Calculated properties

ScZr4Zn5 (P4/mmm) was studied in r²SCAN, where its CIE L* equals 79, its CIELAB a* equals -2, its CIELAB yellow-blue coordinate b* equals 4 and its C* value in CIELAB color space equals 4.